Simulation summary

Rb₂C₆O₄Br₂·2H₂O(011) surface in P2₁/c, #14, H-terminated, with Rb beneath; r²SCAN+rVV10; surface energy σ: 0.3 J m⁻²
SnCd₂SiP₄(001) surface in I-4, #82, terminated by half a layer of CdSn, with 2 P beneath; r2SCAN meta-GGA; γ_avg: 1.00 J m⁻²; occupied surface-state energy referenced to the valence band top: 0.17 eV; unoccupied surface-state position below the conduction band edge: 0.84 eV; mean direction-averaged surface stress (tensile positive): 0.7 N/m
monoclinic HfO2 in P21/c, Mg on Hf's site next to interstitial F; PBE0 (remark: Mg_Hf–F_i(-1) can rearrange into a lower defect; Mg_Hf–F_i can rearrange into a lower defect; F_i can rearrange into a lower defect); E_bind (energy cost of separating the pair) for (Mg_Hf-Fᵢ)⁻¹ from Mg_Hf⁰ + Fᵢ⁻¹: 1.62 eV
Mn₃Rb₂O₄(010) surface in C2/c, #15, terminated by 2 Rb (out of Rb₂Mn₂O₂), with 2 O, Mn₂O₂ (out of Rb₂Mn₂O₂) and Mn beneath; r²SCAN+U (remark: The ionisation energy lies outside the usual range, so it may be wrong); local moment on the manganese atoms nearest the surface: 3.75 μ_B
V₂NiO₆(11-1) surface in P-1, #2, terminated by 3 O, with Ni beneath, from the bulk band edges; HSE06 hybrid DFT; E_vac − E_CBM: 5.0 eV
L10 GaMn(101) surface in P4/mmm, #123, GaMn-terminated, with GaMn beneath; r2SCAN meta-GGA; work function φ: 4.5 eV
Zr4N in Cmce, (001) surface, ending in Zr over 2 Zr and, on the other side, ending in N over Zr; r2SCAN meta-GGA; γ_avg: 2.05 J m⁻²; mean direction-averaged surface stress (tensile positive): 0.9 N/m
Lu3AlO6 in Cmc21, interstitial H; r²SCAN with HSE06 band edges; trap level Et − Ev (+1/-1): 3.31 eV; trap depth Ec − Et (+1/-1): 2.48 eV
hexagonal GaS, Ga vacancy, in the growth that favours it most; r²SCAN+rVV10 with HSE06 band edges; defect formation energy at the valence band maximum (q = +1): 3.50 eV; defect formation energy at the valence band maximum (q = -1): 3.29 eV; defect formation energy at the valence band maximum (q = -2): 5.56 eV; defect formation energy at the valence band maximum (q = -3): 7.60 eV
Fe2B7 in Pbam, (010) surface, ending in B over FeB, B and B; r2SCAN meta-GGA; work function φ: 5.4 eV
wurtzite ZnO in P6₃mc, #186, interstitial Pt (Ptᵢ) diffusion, q=+1, unpaired electrons: 1; r2SCAN meta-GGA; energy barrier for migration within the (0 0 1) plane: 0.67 eV; upper bound for the barrier height of long-range 3-D migration: 0.85 eV
IrInCl₆ in C2, #5; r²SCAN+rVV10; E_exfol: 12.6 meV/Å^2; exfoliation energy per atom: 53 meV atom⁻¹; monolayer E_vac − E_VBM: 6.86 eV
RhMgSr₂O₆(001) surface in I4/m, #87, MgRhO₄-terminated, with Sr₂O₂ beneath, from the bulk band edges; r2SCAN meta-GGA; ionization potential (IP): 5.8 eV
TaLuO₄ in I4₁/a, #88, Lu-on-Ta antisite; r²SCAN with HSE06 band edges (remark: further charges may be stable); trap level Et − Ev (0/-1): 0.93 eV; trap depth Ec − Et (0/-1): 5.08 eV; trap level Et − Ev (-1/-2): 1.09 eV; trap depth Ec − Et (-1/-2): 4.92 eV
Al₄Cu₃Co(100) surface in P4/mmm, #123, terminated by Al (out of 4 Al), with CoCu₃ beneath; r2SCAN meta-GGA; work function φ: 4.3 eV
Pd₃Y₄Si(011) surface in Pmm2, #25, Y-terminated, with Pd and Pd beneath and, on the other side, Y-terminated, with Pd and Si beneath; r2SCAN meta-GGA; γ_avg: 1.48 J m⁻²; mean direction-averaged surface stress (tensile positive): 1.0 N/m
Ta₂CdBa₃O₉ in P-3m1, #164, O vacancy, site 6i at 0.18 0.82 0.69; r²SCAN with HSE06 band edges (remark: further charges may be stable); full width at half maximum of the emission band at room temperature for hole capture at charge 0: 0.68 eV
Sr3Nb2O8 in R-3m, (01-12) surface, ending in O over SrO; r2SCAN meta-GGA; occupied surface-state energy referenced to the valence band top: 0.26 eV; unoccupied surface-state position below the conduction band edge: 0.37 eV; tensile surface stress τ averaged over in-plane directions: 1.6 N/m
yttrium aluminium monoclinic (Al₂Y₄O₉); r2SCAN meta-GGA; shortest Al–O bond length: 1.73 Å; shortest Y–O bond length: 2.21 Å
CaTiTeO6 in P312, (11-20) surface, ending in 2 O over O; r2SCAN meta-GGA; surface energy σ: 1.2 J m⁻²
ZnAg₄Ca₅(110) surface in P4/mmm, #123, ZnAg4Ca5-terminated, with ZnAg4Ca5 beneath; r2SCAN meta-GGA; surface energy σ: 0.7 J m⁻²
orthorhombic ZnSiN₂, N vacancy, site 4a at 0.11 0.15 0.41; DD-RSH-CAM (remark: further charges may be stable); trap level Et − Ev (+3/+1): 1.38 eV; trap depth Ec − Et (+3/+1): 4.11 eV; trap level Et − Ev (+1/0): 4.20 eV; trap depth Ec − Et (+1/0): 1.30 eV; trap level Et − Ev (0/-1): 4.57 eV; trap depth Ec − Et (0/-1): 0.93 eV
WHoB₄(211) surface in Pbam, #55, WHoB4-terminated, with WHoB4 beneath; r2SCAN meta-GGA; outward shift δz of outer Ho atoms with respect to mid-slab: 0.00 Å; outward shift δz of outer W atoms with respect to mid-slab: -0.17 Å
rhombohedral MnCoLa₂O₆(10-11) surface, terminated by half a layer of Co, with O beneath; r²SCAN+U; local moment on the cobalt atoms nearest the surface: 2.30 μ_B; local moment on the manganese atoms nearest the surface: 2.62 μ_B
ThBaBr₆ in Pmma, #51, substitutional La impurity at the Ba site, in the growth that favours it most; r²SCAN+rVV10 with HSE06 band edges (remark: further charges may be stable; Its formation energy is below zero at every Fermi level, so either the crystal takes up this defect in bulk, or a competing phase that would limit it isn't listed); defect formation energy at the valence band maximum (q = +1): -3.38 eV; defect formation energy at the valence band maximum (q = 0): -0.15 eV
MgAg₂GeS₄ in I-4, #82; r²SCAN with HSE06 band edges; p-type doping limit above the VBM: 0.49 eV; n-type doping limit below the CBM: 0.85 eV
CdCu₂GeTeSe₃(20-1) surface in Cm, #8, Te-terminated, with 2 Cu beneath, from the bulk band edges; HSE06 hybrid DFT; E_vac − E_CBM: 5.0 eV
C14 Mn₂Ta(10-11) surface, TaMn-terminated, with Mn beneath and, on the other side, Ta-terminated, with 2 Mn beneath; r2SCAN meta-GGA; γ_avg: 2.66 J m⁻²; mean direction-averaged surface stress (tensile positive): 0.7 N/m
diamond-cubic Ge(100) surface, Ge-terminated, with Ge beneath; r2SCAN meta-GGA; surface energy σ: 1.1 J m⁻² [experimental value: Ge (Fd-3m): surface energy 1.06 J/m² ({111} implied)]
ZrSiO₄ in I4₁/amd, #141, substitutional Nb impurity at the Zr site; HSE06 hybrid DFT; full width at half maximum of the emission band at room temperature for hole capture at charge 0: 0.71 eV
2H-MoS₂, complex of a S vacancy and H at an interstitial site; r2SCAN meta-GGA; trap level Et − Ev (+1/0): -0.01 eV; trap level Et − Ev (0/-1): 0.50 eV
half-Heusler BiCoZr, H at an interstitial site, in the growth that favours it most; r²SCAN with HSE06 band edges (remark: further charges may be stable); formation energy ΔEf with the Fermi level at the center of the bandgap: 1.09 eV